First-principles data

With r²SCAN, we obtain for calcium scandate (Cmcm) a specific isochoric heat capacity c$_v$ at T = 298 K of 0.702 J/g·K. Calculations on KNiAl$_2$(PO$_4$)$_3$·2H$_2$O (C2/c) with r2SCAN+U yield a specific isochoric heat capacity c$_v$ at T = 298 K of 0.777 J/g·K. Calculations on SrRhF6 (P-1) with r²SCAN yield a specific isochoric heat capacity c$_v$ at T = 298 K of 0.544 J/g·K. With r²SCAN, we obtain for MgIn$_2$F$_8$ (C2/m) a specific isochoric heat capacity c$_v$ at T = 298 K of 0.566 J/g·K. Calculations on half-Heusler LiCdSb with r2SCAN+rVV10 yield a specific isochoric heat capacity c$_v$ at T = 298 K of 0.294 J/g·K. Calculations on HfZr$_2$Ni$_4$Bi$_2$Sb$_2$ (I-42m) with r²SCAN yield a specific isochoric heat capacity c$_v$ at T = 298 K of 0.206 J/g·K. Calculations on rocksalt lithium chloride (Fm-3m) with r²SCAN yield a specific isochoric heat capacity c$_v$ at T = 298 K of 1.09 J/g·K. Calculations on Cu$_2$MgSiSe$_4$ (I-42m) with r²SCAN yield a specific isochoric heat capacity c$_v$ at T = 298 K of 0.372 J/g·K. With r2SCAN+rVV10, we obtain for Cs$_2$SeBr$_4$Cl$_2$ (I4/mmm) a specific isochoric heat capacity c$_v$ at T = 298 K of 0.297 J/g·K. Calculations on Ba$_5$SnTe$_6$ (C2/m) with r2SCAN+rVV10 yield a specific isochoric heat capacity c$_v$ at T = 298 K of 0.188 J/g·K. Calculations on InCrO$_4$ (Cmcm) with r2SCAN+U yield a specific isochoric heat capacity c$_v$ at T = 298 K of 0.482 J/g·K. With r²SCAN, we obtain for BiTiSbO$_6$ (P-31c) a specific isochoric heat capacity c$_v$ at T = 298 K of 0.361 J/g·K. Calculations on Ca$_2$MgN$_2$ (P2$_1$/c) with r²SCAN yield a specific isochoric heat capacity c$_v$ at T = 298 K of 0.770 J/g·K. Calculations on AgMg(CO$_3$)$_2$ (P-1) with r²SCAN yield a specific isochoric heat capacity c$_v$ at T = 298 K of 0.616 J/g·K. With r2SCAN+U, we obtain for MgTi$_2$VO$_6$ (R3) a specific isochoric heat capacity c$_v$ at T = 298 K of 0.697 J/g·K. With r²SCAN, we obtain for Ba$_2$(BO$_3$)Br (P-3m1) a specific isochoric heat capacity c$_v$ at T = 298 K of 0.326 J/g·K. With r2SCAN+U, we obtain for samarium chromate(V) (I4$_1$22) a specific isochoric heat capacity c$_v$ at T = 298 K of 0.424 J/g·K. Calculations on Hf2(CN2)N2 (P-3m1) with r²SCAN yield a specific isochoric heat capacity c$_v$ at T = 298 K of 0.280 J/g·K. Calculations on chromium antimony trisulfide (Pnma) with r2SCAN+rVV10 yield a specific isochoric heat capacity c$_v$ at T = 298 K of 0.415 J/g·K. With r2SCAN+rVV10, we obtain for RbAu3S2 (P-3m1) a specific isochoric heat capacity c$_v$ at T = 298 K of 0.190 J/g·K. With r²SCAN, we obtain for ZnBe$_2$Se$_3$ (Cc) a specific isochoric heat capacity c$_v$ at T = 298 K of 0.397 J/g·K. Calculations on SrCa5O6 (C2/m) with r²SCAN yield a specific isochoric heat capacity c$_v$ at T = 298 K of 0.663 J/g·K. With r2SCAN+U, we obtain for rutile FeF2 (P42/mnm) a specific isochoric heat capacity c$_v$ at T = 298 K of 0.689 J/g·K. With r2SCAN+rVV10, we obtain for ordered Ba$_{0.25}$Sr$_{0.75}$S (Cmmm) a specific isochoric heat capacity c$_v$ at T = 298 K of 0.359 J/g·K.